Computed values

[r2SCAN+rVV10] low-cristobalite SiO₂(101) (single-silanol coverage: 4.9 nm⁻²), band of the symmetric Hf-O stretch of OH bonded to two Hf (mixed with the Hf-O stretch of O bonded to two Hf; one mode per cell) at the reacting site after the step Hf-O-H* + Hf(NMe2)4 → Hf-O-Hf(NMe2)3* + HNMe2 (earlier: HfCl4 binds at O-H and loses Cl as HCl, then H2O replaces the grafted group's Cl with OH, releasing HCl (three times)), cell covering 1.6 square nanometres (remark: the product may have lower forms; less sure, as it couples to atoms that were held): share of the named motion in the band = 47 %